| formula | space group | case | theory | result | lab value |
|---|---|---|---|---|---|
| FeRuIr2 | P4/mmm, #123 | Ru-99 Moessbauer spectrometry | r²SCAN | Ru IS vs. Ru metal -0.13 mm/s; Ru quadrupole coupling constant -0.16 mm/s; EFG tensor eigenvalue V_zz for Ru -2.11 ×10²¹ V/m²; EFG asymmetry parameter η at the Ru site 0.00 | - |
| ScRuSi2 | Pnma | - | r²SCAN | elastic constant C11 285 GPa; elastic constant C12 76.9 GPa; elastic constant C13 50.0 GPa; elastic constant C22 223 GPa; elastic constant C23 94.5 GPa; elastic constant C33 282 GPa | - |
| Ti3Ta4Nb4 | C2/m, #12 | - | r²SCAN | Fermi-level DOS including spin-orbit effects 1.45 per eV per atom; atomisation energy per atom including spin-orbit effects 6.29 eV atom⁻¹ | - |
| Fe2IrBr8 | Cm, #8 | - | r2SCAN+U+rVV10 shifted to the HSE06 gap | calculated energy difference ΔE (absorption onset minus band gap) 0.18 eV; energy at which direct absorption first reaches 10 per micrometre 2.20 eV; direct optical absorption coefficient α at λ = 589 nm 8.9 per μm; photovoltaic efficiency limit of a 0.5 μm film from direct optical transitions 24.6 % | - |
| Ba5SeS4 | Immm | - | r2SCAN+rVV10 | conduction-band effective mass 0.45 m_e | - |
| CmO2 | Fm-3m | - | r²SCAN | formation energy per atom -3.0 eV atom⁻¹ | - |
| Hf2Zn3Al | Pmm2, #25 | - | r²SCAN | Fermi-level DOS including spin-orbit effects 0.40 per eV per atom; atomisation energy per atom including spin-orbit effects 3.70 eV atom⁻¹ | - |
| AcRhSnO6 | P-31c, #163 | - | r²SCAN | minimum Rh–O interatomic distance 1.96 Å; minimum Sn–O interatomic distance 2.06 Å; minimum Ac–O interatomic distance 2.54 Å | - |
| molybdenum dioxide | R3m, #160 | - | r2SCAN+U+rVV10 | G 62.8 GPa; Young's modulus 159 GPa; Poisson ratio (ν) 0.26; crystallographic density D_x 6.33 g/cm3; bulk modulus B 54.8 GPa; universal anisotropy index A^U 13 | MoO2 (distorted rutile, P21/c): density 6.47 g/cm³ |
| HfTa5 | Cmmm | - | r²SCAN | reflectivity (450 nm) 38 %; reflectivity (550 nm) 40 %; reflectivity (633 nm) 63 %; reflectivity (650 nm) 67 % | - |
| Sc4Co | I41/amd | - | r²SCAN | minimum Sc–Co interatomic distance 2.38 Å | - |
| Ba2PdGa2 | C2/m | - | r²SCAN | Ba 5p orbital occupancy per atom 5.9; E_F-referenced center of mass of the occupied Ba 5p partial DOS -13.99 eV; Pd 4d orbital occupancy per atom 9.4; E_F-referenced center of mass of the occupied Pd 4d partial DOS -3.16 eV; Ga 4s orbital occupancy per atom 1.5; E_F-referenced center of mass of the occupied Ga 4s partial DOS -5.83 eV | - |
| Nd6Pd13Zn4 | Im-3m, #229 | - | r²SCAN | interband part of Im ε(ω) at a photon energy of 0.5 eV 48; interband part of Im ε(ω) at a photon energy of 0.75 eV 52; interband part of Im ε(ω) at a photon energy of 1 eV 37; interband part of Im ε(ω) at a photon energy of 1.25 eV 30; interband part of Im ε(ω) at a photon energy of 1.5 eV 24; interband part of Im ε(ω) at a photon energy of 2 eV 16 | - |
| HfPdAu | C2/m | - | r²SCAN | mean Bader charge on hafnium atoms 1.86 e; mean Bader charge on palladium atoms -0.83 e; mean Bader charge on gold atoms -1.03 e | - |
| Cu2Cr3TaS8 | Pmma, #51 | - | r²SCAN | unsigned on-site spin magnetic moment (Cr, w/ SOC) 2.74 Bohr magnetons | - |
| Hf3Ga2Al4 | C2/m, #12 | - | r²SCAN | lightness (L*) 78; colour parameter a* -1; CIE b* 1; chroma C* 1 | - |